| Formula | Symmetry | Case | Theory | Ionization energy [eV] |
|---|---|---|---|---|
| NaIrS2 | P-3m1 | (11-20) surface, 9.1 Å film | HISS | 5.4 |
| Pb2Sn4S3Se3(110) | P2/m | 3.6-Å-thick slab | HSEsol | 5.0 |
| Rb2CdFCl3 | Immm | (100) surface, 11.1 Å film | DFT-r2SCAN | 6.3 |
| boron monoselenide | P-3m1 | 2D sheet, number of layers: 2 | rVV10 | 5.4 |
| MgCd3S3Se(11-20) | P3m1 | 6.2-Å-thick slab | DFT (LDA) | 6.1 |
| SrSnTeO6(11-20) | P312 | 5.3-Å-thick slab | SCAN+rVV10 | 6.5 |
| CsRbPdSe2 | Imm2 | (010) surface, 7.6 Å film | DFT-PBEsol | 3.8 |
| alpha-zirconium diiodide | - | 2D sheet, number of layers: 2 | HSE06+D3 | 4.4 |